Computed values

According to RPBE//rev-vdW-DF2, the reaction Ni(Me-amd)2* → Ni(Me-amd)* + Me-amd* on Ni-terminated δ-Ni2Si(100) (axes b < a < c) precovered with 6.4 CH3 per nm² (1.57 nm² cell, Me-amd: N,N'-dimethylacetamidinate) (remark: the surface itself rearranges; the layer rearranges into a higher form than its reference, and a lower one may exist; the barrier may be too high, as the path starts above the reactants' lowest state; the saddle has no imaginary mode on a rigid slab; DFT didn't follow the whole path; the saddle is mainly another motion than the bond's breaking; the reactant is unbound in this method, so this means little) has an activation barrier relative to the adsorbed reactant of 0.85 eV.
At the rev-vdW-DF2 level, the reaction Ru(CH2CHCHCH2)(PhEt)* → Ru(CH2CHCHCH2)* + PhEt* on Ru(10-11) (PhEt: ethylbenzene) (remark: this method missed its lab check; the barrier may be too low, as DFT didn't follow the whole path; the barrier may be far too high, as the path may not begin at the reactant's lowest pose) shows an activation barrier relative to the adsorbed reactant of 0.45 eV and a transition-state energy relative to the gas-phase reactant of -4.59 eV.
At the rev-vdW-DF2 level, the reaction Ti(Cp)* → Ti(cyclo[CCHCHCHCH])* + H* on Si/Ti-terminated C54-TiSi2(131) (axes a < b < c) (remark: this method missed its lab check) shows an activation barrier relative to the adsorbed reactant of 0.92 eV.
According to r2SCAN+rVV10//rev-vdW-DF2, loss of one Cl atom from adsorbed SiCl3CH3 to the surface, forming SiCl2CH3* and Cl*, on Si-terminated Mo3Si(110) (remark: the same calculation in rev-vdW-DF2 missed its lab check) has an activation barrier relative to the adsorbed reactant of 0.42 eV and a transition-state energy relative to the gas-phase reactant of -0.09 eV.
According to RPBE//rev-vdW-DF2, the reaction Ir(EtCp)* → Ir* + (EtCp)* on Ir(211) (remark: the saddle has no imaginary mode on a rigid slab; the barrier may be too low, as DFT didn't follow the whole path; a much lower path may exist) has an activation barrier relative to the adsorbed reactant of 1.46 eV.
At the r2SCAN+rVV10//rev-vdW-DF2 level, the reaction MoO(acac)* → Mo(acac)* + O* on Mo(111) (acac: acetylacetonate) (remark: the same calculation in rev-vdW-DF2 missed its lab check) shows an activation barrier relative to the adsorbed reactant of 1.01 eV.
At the RPBE//rev-vdW-DF2 level, the reaction CH3CO* → CH3C* + O* on Rh(111) shows an activation barrier relative to the adsorbed reactant of 1.49 eV.
At the r2SCAN+rVV10//rev-vdW-DF2 level, the splitting of SiCl3CH2CHCH2* into CH2CHCH2* and SiCl3* on the NiSi2(111) surface with silicon as the outermost layer (remark: the same calculation in rev-vdW-DF2 missed its lab check) shows an activation barrier relative to the adsorbed reactant of 1.51 eV and a transition-state energy relative to the gas-phase reactant of 0.19 eV.
According to optB88-vdW//rev-vdW-DF2, loss of one F atom from adsorbed AlF2I to the surface, forming AlFI* and F*, on Al-terminated Al3Ti(110) (remark: the same calculation in rev-vdW-DF2 missed its lab check) has an activation barrier relative to the adsorbed reactant of 0.64 eV and a transition-state energy relative to the gas-phase reactant of -1.65 eV.
At the RPBE//rev-vdW-DF2 level, loss of one H atom from adsorbed CH3CH(CH3)CH3 to the surface, forming CH3C(CH3)CH3* and H*, on Al-terminated RuAl(100) (remark: the reactant is unbound in this method, so this means little) shows an activation barrier relative to the adsorbed reactant of 1.98 eV.
According to RPBE//rev-vdW-DF2, WBr3(ads) → WBr2(ads) + Br(ads) on Si-terminated tetragonal WSi2(112) has an activation barrier relative to the adsorbed reactant of 0.15 eV.
According to optB88-vdW//rev-vdW-DF2, cyclo[CH(SiI)CHCHCHCH]* → cyclo[CH(Si)CHCHCHCH]* + I* on the Sc/Si-terminated ScSi(010) surface (axes c < a < b) (remark: the same calculation in rev-vdW-DF2 missed its lab check; the path may rise further; a lower path, on which other bonds change too, may exist; the barrier may be far too high, as the path may not begin at the reactant's lowest pose; only an estimate, as no saddle converged) has an activation barrier relative to the adsorbed reactant of 0.79 eV.
According to RPBE//rev-vdW-DF2, the decomposition of adsorbed SiI3OC(CH3)(CHC(CH3)(O)) to adsorbed acetylacetonate and adsorbed SiI3 on the silicon-terminated (011) surface of PtSi (indexed with b < a < c) (acac: acetylacetonate) (remark: a lower, chelated state may have been missed; only an estimate, as no saddle converged) has an activation barrier relative to the adsorbed reactant of 0.95 eV.
At the r2SCAN+rVV10//rev-vdW-DF2 level, *CH3C(O)CHCCH → *CH3CCHCCH + *O on the Al/Ir-terminated IrAl(110) facet (remark: the same calculation in rev-vdW-DF2 missed its lab check) shows an activation barrier relative to the adsorbed reactant of 1.10 eV.
According to optB88-vdW//rev-vdW-DF2, decomposition of adsorbed CCCH2CHO to adsorbed CH2CHO and adsorbed C2 on the W(110) surface (remark: the same calculation in rev-vdW-DF2 missed its lab check) has an activation barrier relative to the adsorbed reactant of 0.69 eV.
At the optB88-vdW//rev-vdW-DF2 level, the reaction CoCp2* → Co(cyclo[CCHCHCHCH])(Cp)* + H* on Co/Si-terminated CoSi(100) precovered with 20.5 Co per nm² (1.56 nm² cell) (remark: the same calculation in rev-vdW-DF2 missed its lab check on clean surfaces' barriers; it may split as it lands) shows an activation barrier relative to the adsorbed reactant of 0.61 eV.
At the RPBE//rev-vdW-DF2 level, cleavage of a bond to I in SiI2OCH(CH2N(CH3)2)(CH3)* forming SiIOCH(CH2N(CH3)2)(CH3)* and I* on NiSi(111) terminated by a mixed Ni/Si layer shows an activation barrier relative to the adsorbed reactant of 0.15 eV.
According to r2SCAN+rVV10//rev-vdW-DF2, Al(C2H5)Cl2* → AlCl2* + C2H5* on Al/Rh-terminated RhAl(110) (remark: the same calculation in rev-vdW-DF2 missed its lab check) has an activation barrier relative to the adsorbed reactant of 0.38 eV and a transition-state energy relative to the gas-phase reactant of -1.83 eV.
At the RPBE//rev-vdW-DF2 level, decomposition of adsorbed CH3N(CH)CH2 to adsorbed CH3NCH and adsorbed CH2 on the Cu(111) surface shows an activation barrier relative to the adsorbed reactant of 1.52 eV.
According to optB88-vdW//rev-vdW-DF2, AlHCl2* → AlHCl* + Cl* on Co(0001) (remark: the same calculation in rev-vdW-DF2 missed its lab check; a bond is so stretched that an adsorbate may be little more than its pieces; the path may not begin at the reactant's pose; the top lies below the separated reactants or products) has an activation barrier relative to the adsorbed reactant of -0.01 eV.
At the r2SCAN+rVV10//rev-vdW-DF2 level, PH3(ads) → PH2(ads) + H(ads) on Si-terminated tetragonal MoSi2(112) (remark: the same calculation in rev-vdW-DF2 missed its lab check; the saddle has no imaginary mode on a rigid slab) shows an activation barrier relative to the adsorbed reactant of 0.26 eV and a transition-state energy relative to the gas-phase reactant of -0.49 eV.
According to r2SCAN+rVV10//rev-vdW-DF2, the splitting of CH3NH* into CH3* and NH* on the NbSi2(10-12) surface with silicon as the outermost layer (remark: the same calculation in rev-vdW-DF2 missed its lab check; the surface itself rearranges) has an activation barrier relative to the adsorbed reactant of 2.40 eV.
At the r2SCAN+rVV10//rev-vdW-DF2 level, N(CH3)2* + SiH3* formation from SiH3N(CH3)2* on the (210) plane of TiSi with a terminating Si layer (unit cell edges b < c < a) (remark: the same calculation in rev-vdW-DF2 missed its lab check) shows an activation barrier relative to the adsorbed reactant of 0.63 eV and a transition-state energy relative to the gas-phase reactant of -1.09 eV.
At the r2SCAN+rVV10//rev-vdW-DF2 level, the reaction SiClCH2CHCH2* → CH2CHCH2* + SiCl* on Si-terminated CoSi2(111) (remark: the same calculation in rev-vdW-DF2 missed its lab check) shows an activation barrier relative to the adsorbed reactant of 1.23 eV.